First-principles data

When the gas-phase reaction AlBr2Cl → AlBrCl + Br is calculated with ωB97M-V//PBE0-D3(BJ) (remark: not checked against measurements), the reaction enthalpy at 298 K is 406.6 kJ/mol.
When the gas-phase reaction Ru(CH3)Cp(CO)2 → RuCp(CO)2 + CH3 is calculated with r2SCAN+rVV10//PBE0-D3(BJ) (remark: not checked against measurements), the reaction enthalpy at 298 K is 218.6 kJ/mol.
When the oxidative addition reaction Pt(CH$_{3}$)$_{2}$(CO)$_{2}$ + H$_{2}$ → PtH$_{2}$(CH$_{3}$)$_{2}$(CO)$_{2}$ in the gas phase is calculated with CCSD(T)//ωB97X-D3(BJ) (remark: the same calculation in ωB97M-V missed its lab check on transition metals' reaction enthalpies), the enthalpy of reaction at 298 K is 60.3 kJ/mol.
When the gas-phase reaction Hf(N(CH3)2)3Cp → Hf(N(CH3)2)3 + Cp is calculated with ωB97M(2)//PBE0-D3(BJ) (remark: not checked against measurements), the reaction enthalpy at 298 K is 439.1 kJ/mol.
We ran PBE0-D3(BJ)//ωB97X-D3(BJ) on the gas-phase reaction CH3CH2SH + cyclo[OSiH2OSiH2OSiH2OSiH2] → CH3CH2SSiH2OSiH2OSiH2OSiH2OH (second reactant: a molecular model of a siloxane ring of four Si; surface modeled: silica) (remark: not checked against measurements) and found that its enthalpy of reaction at 298 K is 25.8 kJ/mol.
When the gas-phase reaction Co(iPr-amd)2 → Co(iPr-amd)(CH3) + CH3CH(CH3)NCNCH(CH3)CH3 (iPr-amd: N,N'-diisopropylacetamidinate) is calculated with rev-vdW-DF2//PBE0-D3(BJ) (remark: not checked against measurements), the reaction enthalpy at 298 K is 220.2 kJ/mol.
We ran optB88-vdW//PBE0-D3(BJ) on the gas-phase reaction MoO2Br → MoOBr + O (remark: not checked against measurements) and found that its reaction enthalpy at 298 K is 673.8 kJ/mol.
When the gas-phase reaction MoCl4 + H2 → MoHCl3 + HCl is calculated with r2SCAN-D4//PBE0-D3(BJ) (remark: not checked against measurements), the reaction enthalpy at 298 K is 108.4 kJ/mol.
We ran rev-vdW-DF2//PBE0-D3(BJ) on the gas-phase reaction NHNH → NHN + H (remark: not checked against measurements) and found that its reaction enthalpy at 298 K is 259.5 kJ/mol.
We ran PW6B95-D3(BJ)//ωB97X-D3(BJ) on the gas-phase ligand exchange Pt(CH3)2(cod) + Si2H6 → PtH(CH3)(cod) + CH3SiH2SiH3 (cod: 1,5-cyclooctadiene) (remark: not checked against measurements) and found that its enthalpy of reaction at 298 K is -34.0 kJ/mol.
We ran RPBE//PBE0-D3(BJ) on the gas-phase reaction RuCl2(CO)3 → RuCl2(CO)2 + CO (remark: not checked against measurements) and found that its reaction enthalpy at 298 K is 107.8 kJ/mol.
We ran r2SCAN+rVV10//PBE0-D3(BJ) on the gas-phase reaction (CH3)3CNH2 → CH3C(CH3)NH2 + CH3 and found that its reaction enthalpy at 298 K is 303.7 kJ/mol.
We ran r2SCAN-D4//PBE0-D3(BJ) on the gas-phase reaction Nb(OEt)5 + NH3 → Nb(NH2)(OEt)4 + EtOH (remark: not checked against measurements) and found that its reaction enthalpy at 298 K is 53.2 kJ/mol.
When the gas-phase reaction RhF3 + SiH4 → RhHF2 + SiH3F is calculated with ωB97M-V//PBE0-D3(BJ) (remark: not checked against measurements; unsure, as CCSD(T) disagrees), the reaction enthalpy at 298 K is -204.4 kJ/mol, the reaction Gibbs free energy at 298 K and 1 bar is -207 kJ/mol, the reaction Gibbs free energy at 500 K and 1 bar is -209 kJ/mol and the reaction Gibbs free energy at 700 K and 1 bar is -211 kJ/mol.
We ran PW6B95-D3(BJ)//ωB97X-D3(BJ) on the gas-phase oxidative addition IrCp(CO) + SiH2Cl2 → Ir(SiH2Cl)CpCl(CO) (remark: the same calculation in ωB97M-V missed its lab check on transition metals' reaction enthalpies; strong spin-orbit coupling is left out) and found that its enthalpy of reaction at 298 K is -212.6 kJ/mol.
We ran PBE0-D3(BJ)//ωB97X-D3(BJ) on the gas-phase reaction Al(CH3CH(CH3)O)(CH3)2 + Si(O)(OSiH3)3 → Al(CH3C(CH3)O)(CH3)2 + Si(OH)(OSiH3)3 (second reactant: a molecular model of a non-bridging oxygen, which is an Si-O radical; surface modeled: silica) (remark: not checked against measurements; the pair has a much lower bound form, so the molecule may stay on the site instead) and found that its enthalpy of reaction at 298 K is -127.1 kJ/mol.